ZnHfS2O (space group Cc) by PBEsol+U (remark: doubtful: the cell and its end members may not have kept one structure) => energy of mixing from ZnHfO3 and ZnHfS3 in the R3c structure 0.507 meV/atom
MgRuIrGa (space group F-43m) by r2SCAN+SOC => volume 14.0 Å³ per atom